First-principles data

We ran rev-vdW-DF2 on SiH3CH3* dissociating to SiH2CH3* + H* on Ni/Si-terminated NiSi(111) at 0.6 iPr-dad/nm² (1.54 nm² cell, iPr-dad: 1,4-diisopropyl-1,4-diazabutadiene) (remark: this method missed its lab check on clean surfaces' barriers; the saddle is mainly another motion than the bond's breaking) and found that its E_a of the reverse step, with the products adsorbed apart as the reference is 1.44 eV and its transition-state level on the energy profile, with the gas-phase reactant as zero is -0.17 eV.
We ran DD-RSH-CAM on interstitial W (W_i) in ZnMgSe2 in P-4m2 (ordered phase of the alloy) (remark: a lower state may be missing; a further charge may be stable; this method missed its lab check) and found that its highest thermodynamically stable charge state is 3 e.
When the transfer of one hydrogen atom from CH3CH2OH* to the surface, leaving CH2CH2OH*, on Mo(110) initially covered with 2.3 Cp rings/nm² (supercell area of 1.75 nm²) is calculated with RPBE//rev-vdW-DF2 (remark: the clean surface's cell may differ in width), the change in apparent activation energy relative to the clean surface, both measured from the gas phase is 0.61 eV.
We ran PW6B95-D3(BJ)//ωB97X-D3(BJ) on the product complex of the gas-phase abstraction SiH(N(CH3)2)3 + F → Si(N(CH3)2)3 + HF (in the doublet electronic state) (remark: not checked against measurements) and found that its relative enthalpy at 298 K (vs. separated reactants) is -208.9 kJ/mol.
We ran rev-vdW-DF2 on SiH3Cl on the Co/Si-terminated (100) surface of CoSi at an initial CO coverage of 3.4 nm⁻² (supercell area of 1.17 nm²) (remark: it may split as it lands) and found that its d_min(Si–Co), adsorbate Si to surface Co is 2.24 angstrom, its d_min(H–Co), adsorbate H to surface Co is 1.53 angstrom, its d_min(Cl–Co), adsorbate Cl to surface Co is 2.34 angstrom, its longest Si-H bond length in the adsorbate is 1.87 angstrom and its Si-Cl bond length of the adsorbed species is 2.29 angstrom.
When an ordered monolayer of the silanetriol C6H7F9O3Si (O-H* + R-Si(OH)3 → O-Si(OH)2R* + H2O, R = 1H,1H,2H,2H-perfluorohexyl) on OH-terminated 4H-SiC(0001), one OH per outermost Si atom (packing density 3.05 molecules/nm², 1 per supercell) is calculated with BEEF-vdW on rev-vdW-DF2 geometries (remark: this kind of calculation missed its lab check; on the hexagonally stacked one of this polytype's two terraces; such changes were mostly too negative; the silanes aren't cross-linked; the uncoated slab has two close forms, which differ in work function), the work function shift relative to the uncoated surface, from the vacuum potential step in the absence of band bending is 0.35 eV.
We ran r²SCAN+rVV10 on an F atom (in F5W; bonded to W) of the adsorbed product of the step O-H* + WF6 → O-WF5* + HF on OH-terminated amorphous Al2O3 (7.2 OH nm⁻²) (areal coverage of 0.90 per square nanometer) (remark: one small patch, and a learned potential made the glass; the surface is metastable, as it has a lower form; the product may have lower forms) and found that its bond distance R(F–W) is 1.87 angstrom and its vertical offset Δz from the highest non-H atom of the pre-adsorption surface is 2.4 angstrom.
We ran r²SCAN on an interstitial W solute atom in hydrogen-containing amorphous silicon nitride (SiN:H, 20% H) (charge state +3, ground-state site in each structural model, averaged over models) (remark: this method missed its lab check; the glass is a bond-switching model) and found that its nearest-neighbor distance of W is 1.85 angstrom.
When the reaction RhF6* → RhF5* + F* on Si-terminated MnP-type RhSi(011) (axes b < a < c) precovered with 10.1 F per nm² (supercell area of 1.58 nm²) is calculated with r²SCAN+rVV10//rev-vdW-DF2 (remark: the same calculation in rev-vdW-DF2 missed its lab check on clean surfaces' barriers; the layer has a lower arrangement that the search missed; the saddle has no imaginary mode on a rigid slab; a structure isn't fully relaxed; the surface itself rearranges; the layer rearranges into a higher form than its reference, and a lower one may exist; may include a further rebuilding of the surface), the change in apparent activation energy relative to the clean surface, both measured from the gas phase is 0.27 eV.
We ran r²SCAN on a Ga atom (bonded to 4 O; 3.48 Å from the defect) at an O vacancy with one H 3.9 Å away (charge +1; as H on metal; the missing O was bonded to 3 Ga; the metals nearest to the vacant site are Ga at 1.8 Å, Ga at 2.1 Å, Ga at 2.4 Å, Ga at 2.9 Å and Ga at 3.2 Å) in amorphous Ga-Zn-O with Ga:Zn = 5:1 (remark: such values missed their lab check; a learned potential made the glass) and found that its ⁷¹Ga NMR quadrupolar coupling parameter C_Q is 12.5 MHz and its EFG asymmetry parameter η is 0.76.
When initially bare ZrN(100), after replacing 2.4 N per nm² by 3 F each (0.84 nm² cell) is calculated with r²SCAN+rVV10, the avg. Bader partial charge prior to modification, surface Zr binding 1 added F is 1.99 e, the final-state mean Bader charge of surface zirconium bonded to 1 added F is 2.09 e, the ⟨d(Zr–N)⟩ of the intact back bonds before modification for surface Zr bonded to 1 of the added F atoms is 2.264 angstrom and the final mean length of surviving Zr–N back bonds at surface Zr coordinated by 1 added F is 2.279 angstrom.
We ran r²SCAN on GeTe in R3m (polar rhombohedral structure, in shear on (0001) along [-12-10], other stresses relaxed) (remark: past the peak, where the crystal may have given way) and found that its Ge-Te bond length (most elongated bond of this type) under a shear strain of 6.1% is 3.417 angstrom.
When a C atom (bonded to 2 H, C and Si) of intact adsorbed Si(nPr)(OMe)3 on (2×2)-O/Ru(0001) (0.25 ML, hcp hollow) (areal coverage of 0.57 per square nanometer) is calculated with RPBE ΔSCF on r²SCAN+rVV10 geometries (remark: its lab check passed, but had no case like this), the E_B(C 1s) (E_F = 0, calibrated to one experimental line) is 284.53 eV.
We ran optB88-vdW//rev-vdW-DF2 on the reaction N2H4* → NH2NH* + H* on Rh(211) precovered with 1.7 acac per nm² (1.78 nm² cell, acac: acetylacetonate) (remark: the same calculation in rev-vdW-DF2 missed its lab check on clean surfaces' barriers) and found that its forward activation barrier from the adsorbed reactant is 0.89 eV and its E_a of the reverse step, with the products adsorbed apart as the reference is 0.99 eV.
We ran rev-vdW-DF2//r²SCAN+rVV10 on the reaction O-V(NMe2)3* + H2O → O-V(NMe2)2(OH)* + HNMe2 (co-reactant's ligand exchange; following O-H* + V(NMe2)4 → O-V(NMe2)3* + HNMe2; the grafted V is bonded to one O of the surface) on hydroxylated α-cristobalite SiO2(101) with 4.9 single silanols per nm² (1.63 nm² supercell) (remark: r2SCAN+rVV10 missed its lab check on barriers; the reference surface isn't in its lowest form; the reference surface relaxed to a lower form) and found that its forward reaction barrier from the adsorbed state is 0.33 eV, its apparent barrier referenced to separated reactants is -0.19 eV, its barrier for the back reaction of the adsorbed products is 0.56 eV and its energetic span δE, max(E_j − E_i) with state j after state i, desorption included is 0.63 eV.
When a surface Al atom (bonded to F and 3 N; 1.7 Å below the adsorbate-free surface's top heavy atom) beside intact adsorbed BCl3 on F/AlN(0001) at θ = 0.75 F per surface Al (areal coverage of 1.00 per square nanometer) is calculated with r²SCAN+rVV10 (remark: the slab has an unscreened polarization field; a bond of the surface opens), the bond distance R(Al–F) is 1.65 angstrom, the minimum Al–N bond length is 1.90 angstrom and the distance from Al to its farthest bonded N neighbor is 1.92 angstrom.
We ran HSE06 on r²SCAN+rVV10 geometries on ZrO2:Sc,V (3.12 and 3.12 cat%, respectively) in the monoclinic P21/c phase (zero external stress, random alloy modelled by one Zr30ScVO64 SQS) (remark: not checked against measurements) and found that its energy of the highest filled state with respect to the polar Pca2_1 phase's, with the anions as the alignment reference is 0.04 eV and its conduction band edge relative to that of the polar Pca21 phase, with levels aligned at the anions is 0.01 eV.
We ran HSE06 on K-substituted polar orthorhombic Hf0.5Zr0.5O2 with K on 6.25% of cation sites and 4.69% of the O sites vacant to compensate it (at zero stress, single quasirandom Hf15Zr15K2O61 supercell without domain walls, tensor axes: 1 long axis, 3 along P (P = 0 in fluorite)) (remark: not checked against measurements; a more distorted form of the stress-free polar phase is lower) and found that its piezoelectric tensor component e33 is -0.93 C/m², its piezoelectric tensor component e31 is -1.47 C/m², its piezoelectric tensor component e32 is -1.61 C/m², its piezoelectric tensor component e15 is -0.27 C/m² and its piezoelectric tensor component e24 is 0.40 C/m².
When polar orthorhombic (Pca21) Hf0.5Zr0.5O2 with Ga on 12.5% of the cation sites and compensating vacancies on 3.12% of the O sites ((001) film at 0% biaxial strain, one quasi-random Hf14Zr14Ga4O62 cell, uniform polarization reversal with oxygen crossing the cation planes, through Pbcm) is calculated with LDA (remark: not checked against measurements; includes an atom's hop to another site), the polarisation switching barrier is 137.5 meV per formula unit, the energy offset of the reversed-polarization state from the starting state, without dopant migration is 18.0 meV per formula unit and the c-axis spontaneous polarization, half the polarization change on switching is 75.6 μC/cm².
We ran rev-vdW-DF2 on an ordered monolayer of the carboxylic acid C7H6O2 (R-COOH → RCOO* + H*, R = phenyl, H* on a surface anion) on bare tetragonal SrTiO3(001), SrO-ended (packing density 2.2 molecules/nm², 2 per supercell) (remark: not checked against measurements) and found that its per-molecule reaction energy ΔE_r (from the uncoated surface and gaseous reactant, ΔE_r < 0 favorable) is -2.67 eV and its area-normalized reaction energy with respect to the uncoated substrate and the vapor (negative values favorable) is -5.9 eV/nm².
We ran ωB97X-D3(BJ) on gaseous SbH2(NHtBu) (name: (tert-butylamido)dihydridoantimony) and found that its shortest Sb–H bond length (central atom to ligand) is 1.705 angstrom, its maximum centre-to-ligand Sb–H distance is 1.715 angstrom, its R_Sb–N is 2.015 angstrom, its angle between two Sb–H bonds is 91 degrees, its minimum H-Sb-N angle is 96 degrees and its ∠(H–Sb–N)_max is 100 degrees.
We ran ωB97M-V/C-PCM//B3LYP-D4 on the aqueous reaction SiF3(NHCH3) + HF → CH3(NH2) + SiF4 (undissociated molecules at 1 mol/L in pure water, no explicit solvent) (remark: checked against only a few measurements) and found that its free-energy change ΔG from reactants to products at 25 °C is -48.2 kJ/mol.
When a Ga atom (bonded to 4 O; 3.87 Å from the defect) at interstitial H (charge -1; as a hydroxyl; nearest metals Ga at 2.4 Å, In at 2.8 Å, Ga at 2.9 Å, Ga at 3.1 Å and Ga at 3.4 Å) in amorphous In-Ga oxide (In:Ga = 1:2) is calculated with LAK on r²SCAN geometries (remark: such values missed their lab check; a learned potential made the glass; metals trap two of the electrons, and in HSE06 such forms are almost never as stable as charge +1), the ⁷¹Ga NMR quadrupolar coupling parameter C_Q is -31.2 MHz.
When lithium interstitial at an intrinsic-type stacking fault with (111) fault plane in AlSb in F-43m (in the q = +1 charge state) is calculated with HSE06 on r²SCAN geometries (VASP) (remark: not checked against measurements; uncertain by about 0.005 eV from the potential step across the fault), the minimum segregation energy over sites in the planar fault, for the side of the polar fault on which the defect has the lower energy, negative if bound to the fault is -0.012 eV.
When an N atom (in NH2; bonded to 2 H, and to 2 Cu of the surface) of the adsorbed product of the step NH3 → NH2* + H* (NH3 dissociates at a bond to H) on Cu(100) (clean surface) (areal coverage of 0.99 per square nanometer) is calculated with r²SCAN+rVV10 (remark: the product may have lower forms), the minimum N–H bond length is 1.01 angstrom, the distance from N to its farthest bonded H neighbor is 1.02 angstrom, the adsorbate–surface N–Cu bond length is 1.95 angstrom and the vertical offset Δz from the highest non-H atom of the pre-adsorption surface is 1.6 angstrom.
When Nb_Ir at the (110) APB in AlIr in Pm-3m (1/2[1-11] shift, after a sideways translation away from the ideal geometry) is calculated with r²SCAN, the magnetic moment of Nb at the site nearest the fault plane is 0.24 μ_B.
When an In atom (bonded to 6 O; 2.82 Å from the defect) at interstitial H (charge -1; as a hydroxyl; nearest metals Zn at 2.5 Å, Zn at 2.6 Å, Zn at 2.6 Å, Zn at 2.6 Å and In at 2.7 Å) in amorphous In-Ga-Zn oxide (In:Ga:Zn = 1:1:2) is calculated with r²SCAN (remark: not checked against measurements; a learned potential made the glass; it may ionize in a larger cell; metals trap two of the electrons, and in HSE06 such forms are almost never as stable as charge +1; includes a lasting rearrangement of the glass; without the cell's charged background, about 0.2 eV higher per unit of positive charge; with the core hole its sign may differ), the initial-state In 1s binding energy relative to the average for indium in the defect-free film is 0.20 eV and the ΔE_B(In 1s, initial state) with respect to the same site in the defect-free cell is 0.17 eV.
We ran HSE06//r²SCAN+rVV10 on the reaction OH(surface) + HBr(g) → Br(surface) + H2O(g) on rearranged form of hydroxylated hexagonal La2O3(0001), with OH, after replacing 2.5 OH per nm² by Br (1.20 nm² cell) (remark: not checked against measurements; a rebuilt layer, which a real surface needn't reach) and found that its average reaction energy from 0.8 per nm² to this coverage is -1.13 eV.
We ran one-shot HSE06 on r²SCAN+rVV10 orbitals and geometries on a freestanding anatase-phase (I41/amd) TiO2 nanosheet with (100) faces and 8 cation layers (2×1 surface cell, 72 Å², top and bottom faces each with 2 substitutions of 2 Cl for one O) (remark: not checked against measurements; the k-mesh can miss a band edge) and found that its ionization energy averaged over both surfaces is 9.05 eV.
When F interstitial in amorphous Ga-Zn-O (Ga:Zn = 1:2) (at a site where it rests at charge -1 as a fluoride ion, with F bonded to Zn at 2.05 Å, Zn at 2.05 Å, Zn at 2.09 Å, Zn at 2.44 Å, Fermi level at the conduction band minimum, against ½F2) is calculated with DD-PBE0 (remark: a learned potential made the glass; not checked against measurements; one site in one model), the energy of formation for charge state -1 is -4.14 eV.
We ran binary-encounter-Bethe (BEB) theory on G0W0 levels//ωB97X-D3(BJ) on gaseous InHCl (name: chlorohydridoindium) (remark: not checked against measurements) and found that its position of the maximum in the electron ionisation cross-section is 68 eV.
When the aqueous conversion of [Cu(NO3)(OH)(H2O)4] (octahedral, doublet, ligand bound by 1 O) to [Cu(NO3)(OH)(H2O)3] (square pyramidal, doublet, ligand bound by 1 O) (balanced by liquid water; ligand, in any protonation state: nitrate) is calculated with LC-ωPBE-D3(BJ)/SMD//B3LYP-D4 with no outer waters (remark: not checked against measurements), the standard Gibbs energy difference (products − reactants) at 25 °C is -16.0 kJ/mol.